Q: What does r²SCAN+rVV10 give for monoclinic S₆Sb₃Sc (space group P2₁/m, No. 11)?
A: The mean Sc Bader volume is 10.6 Å³, the mean Sb Bader volume is 22.9 Å³ and the mean S Bader volume is 25.8 Å³.

Task: estimate the r²SCAN+rVV10 result for monoclinic Br₅CaCdRb (space group C2/c, No. 15).
Answer: mean Rb Bader volume 29.8 Å³, mean Ca Bader volume 13.8 Å³, mean Cd Bader volume 21.4 Å³ and mean Br Bader volume 43.0 Å³

Q: What does DFT (r2SCAN) give for orthorhombic AuCo₂Th₂ (space group Cmmm, No. 65)?
A: The mean Th Bader volume is 22.0 Å³, the mean Co Bader volume is 15.1 Å³ and the mean Au Bader volume is 26.5 Å³.

Task: estimate the r²SCAN+rVV10 result for orthorhombic Ca₃Sb₂Y (space group Immm, No. 71).
Answer: mean Ca Bader volume 16.3 Å³, mean Y Bader volume 29.9 Å³ and mean Sb Bader volume 52.6 Å³

Q: What does DFT (r2SCAN) give for Ca5(BO3)3F (space group Cm)?
A: The mean Ca Bader volume is 11.9 Å³, the mean B Bader volume is 1.6 Å³, the mean O Bader volume is 16.1 Å³ and the mean F Bader volume is 16.8 Å³.

Q: What does DFT (r2SCAN) give for hexagonal Al₅Rh₂ (space group P6₃/mmc, No. 194)?
A: The mean Rh Bader volume is 33.1 Å³ and the mean Al Bader volume is 7.9 Å³.

Q: What does DFT (r2SCAN) give for monoclinic RuY₂Zn₂ (space group C2/m, No. 12)?
A: The mean Y Bader volume is 17.3 Å³, the mean Ru Bader volume is 25.7 Å³ and the mean Zn Bader volume is 22.3 Å³.

Q: What does r²SCAN+rVV10 give for rhombohedral BiBr₈RbZn₂ (space group R3̄, No. 148)?
A: The mean Rb Bader volume is 31.4 Å³, the mean Bi Bader volume is 22.0 Å³, the mean Zn Bader volume is 13.8 Å³ and the mean Br Bader volume is 37.2 Å³.

Q: What does r²SCAN+rVV10 give for monoclinic Ca₂Se₆Y₃ (space group C2/m, No. 12)?
A: The mean Ca Bader volume is 13.7 Å³, the mean Y Bader volume is 15.4 Å³ and the mean Se Bader volume is 36.3 Å³.

Task: estimate the DFT (r2SCAN) result for tetragonal BBe₃Co₄ (space group P4/mmm, No. 123).
Answer: mean Co Bader volume 13.3 Å³, mean Be Bader volume 1.8 Å³ and mean B Bader volume 6.9 Å³

Task: estimate the DFT (r2SCAN) result for hexagonal Ge₃MoY (space group P6₃/mmc, No. 194).
Answer: mean Y Bader volume 15.8 Å³, mean Mo Bader volume 16.4 Å³ and mean Ge Bader volume 20.8 Å³

Q: What does DFT (r2SCAN) give for monoclinic AlLaO₃ (space group C2/c, No. 15)?
A: The mean La Bader volume is 18.6 Å³, the mean Al Bader volume is 3.6 Å³ and the mean O Bader volume is 16.7 Å³.

Q: What does r²SCAN+rVV10 give for orthorhombic Br₃CaRb (space group Pnma, No. 62)?
A: The mean Rb Bader volume is 29.1 Å³, the mean Ca Bader volume is 13.5 Å³ and the mean Br Bader volume is 42.4 Å³.

Task: estimate the r²SCAN+rVV10 result for Na2PtBr6 (space group R-3).
Answer: mean Na Bader volume 9.9 Å³, mean Pt Bader volume 16.2 Å³ and mean Br Bader volume 35.2 Å³

Task: estimate the r²SCAN+rVV10 result for monoclinic C₇H₇ClN₂O₃ (space group C2/c, No. 15).
Answer: mean C Bader volume 9.6 Å³, mean H Bader volume 4.0 Å³, mean O Bader volume 17.8 Å³, mean N Bader volume 13.6 Å³ and mean Cl Bader volume 33.6 Å³

Task: estimate the DFT (r2SCAN) result for tetragonal AgSr₂Zn (space group P4/mmm, No. 123).
Answer: mean Sr Bader volume 21.8 Å³, mean Ag Bader volume 38.1 Å³ and mean Zn Bader volume 36.2 Å³